Simulation summary

When an In atom (bonded to 6 O at 2.11 to 2.25 Å) in a-In–Ga–Zn–O with cation ratio In:Ga:Zn = 3:1:1 (no defects, quench #3) is calculated with LAK on r2SCAN geometries (remark: such values missed their lab check, which had only other elements; a learned potential made the glass), the ¹¹⁵In quadrupolar coupling constant C_Q is -84 MHz. We ran r²SCAN on an In atom (with a share of the trapped electrons; neighbours O at 2.10, 2.24, 2.28, 2.31 and 2.35 Å; nearest metal Ga at 2.83 Å; 1.9 Å from the defect) at an O vacancy (charge 0; the missing O was bonded to 2 In and 2 Ga; nearest metals Ga at 1.8 Å, In at 1.9 Å, Ga at 2.2 Å, In at 2.7 Å and Ga at 3.3 Å) in amorphous In-Ga oxide (In:Ga = 3:1) (remark: such values missed their lab check, which had only other elements; a learned potential made the glass; it may ionize in a larger cell) and found that its ¹¹⁵In quadrupolar coupling constant C_Q is 161 MHz and its asymmetry parameter of the nuclear quadrupole interaction is 0.57. We ran LAK on r2SCAN geometries on an In atom (bonded to 6 O at 2.04 to 2.53 Å) in non-crystalline InGaZnO4 (no defects, quench #8) (remark: such values missed their lab check, which had only other elements; a learned potential made the glass) and found that its ¹¹⁵In quadrupolar coupling constant C_Q is -238 MHz. When an In atom (bonded to 5 O; to 6 O without the defect; 2.29 Å from the defect) at an O vacancy (charge +2; the missing O was bonded to 4 In; nearest metals In at 2.0 Å, In at 2.3 Å, In at 2.4 Å, In at 2.4 Å and Ga at 3.3 Å) in a-In–Ga–Zn–O with cation ratio In:Ga:Zn = 3:1:2 is calculated with HSE06 on r2SCAN geometries (remark: such values missed their lab check, which had only other elements; a learned potential made the glass; includes a lasting rearrangement of the glass), the ¹¹⁵In quadrupolar coupling constant C_Q is 200 MHz.